Simulation summary

r2SCAN run on InAl3P3As [P3m1, trigonal] finished: low-frequency dielectric constant = 10
r2SCAN run on Sr2ScAuO6 [Fm-3m] finished: low-frequency dielectric constant = 28
r2SCAN run on BaCdOSe [P63mc] finished: low-frequency dielectric constant = 11
PBEsol run on monoclinic strontium monoaluminate finished: low-frequency dielectric constant = 9
PBEsol run on SrSnO2 [Pmmn, orthorhombic] (remark: doubtful) finished: low-frequency dielectric constant = 10
r2SCAN+D3(BJ)-ATM run on indium orthoniobate (InNbO4) [Pnc2, orthorhombic] finished: low-frequency dielectric constant = 19
PBEsol run on monoclinic zirconium(IV) oxide finished: low-frequency dielectric constant = 21 [measured: static permittivity = 25 (monoclinic)]
PBEsol run on K2PtO2 [Cmc21, orthorhombic] finished: low-frequency dielectric constant = 9
PBEsol run on CdAlGeN3 [P21, monoclinic] finished: low-frequency dielectric constant = 11
PBEsol run on CsI2 [C2/m] finished: low-frequency dielectric constant = 11
PBEsol run on yttrium selenide fluoride (YSeF) [P4/nmm, tetragonal] (remark: doubtful) finished: low-frequency dielectric constant = 17
r2SCAN run on SrO3 [Aea2] finished: low-frequency dielectric constant = 9
r2SCAN run on ZnAl4As4S [R3m, rhombohedral] finished: low-frequency dielectric constant = 10
PBEsol run on AlGaTe5 [I-4] finished: low-frequency dielectric constant = 23
r2SCAN run on ScIn3Se6 [R3, rhombohedral], fixed ScIn3S6 cell finished: low-frequency dielectric constant = 18
PBEsol run on Cs2KAg3C6 [C2/m, monoclinic] (remark: doubtful: it relaxed to a cell whose proportions differ from the given one's by over 8%) finished: low-frequency dielectric constant = 7
r2SCAN run on tetragonal double perovskite Sr2CdWO6 [I4/m], at 6 GPa finished: low-frequency dielectric constant = 23
r2SCAN run on chalcopyrite magnesium germanium diphosphide, under uniaxial strain of +1.6% in the [001] direction finished: low-frequency dielectric constant = 11
r2SCAN run on Al2GaPO7 [Cm, monoclinic] finished: low-frequency dielectric constant = 8
PBEsol run on Pb3SnO6 [R-3], +2% uniaxial strain along [11-20] finished: low-frequency dielectric constant = 50
r2SCAN+D4 run on beta-gallium sesquioxide [C2/m, monoclinic], under biaxial strain of +2.4% in the (100) plane finished: low-frequency dielectric constant = 12 [measured: unstrained Ga2O3 (β, monoclinic, C2/m): static permittivity = 10]
r2SCAN run on CdTiTeO6 [P312, trigonal] finished: low-frequency dielectric constant = 16
PBEsol run on Rb2Li3I5 [C2/m] finished: low-frequency dielectric constant = 8
r2SCAN run on Sn3SbO4F3 [R3] finished: low-frequency dielectric constant = 18